DFT results

Q: What does HSE give for cubic CaNaAs (space group #216)?
A: The strong-absorption edge at α = 10 × 10⁴ cm⁻¹ is 2.744 eV, the reflectance at 589 nm is 21.41 %, the refractive index n (λ = 589 nm) is 2.723, the extinction coefficient k at 589 nm is 0.000, the refractive index n (λ = 193 nm) is 1.565 and the extinction coefficient k at 193 nm is 1.722.